Computed values

a (101)-oriented orthorhombic cobalt monophosphide surface (top layer P, then P and 2 Co) was studied in DFT-r2SCAN, where its average surface stress (f_xx + f_yy)/2 (positive in tension) equals 4.6 N/m.
Within DFT-r2SCAN, a (110)-oriented Bi2TiO5 surface (Cmc2_1) (top layer Bi, then O) is found to have an average surface stress (f_xx + f_yy)/2 (positive in tension) of -0.3 N/m.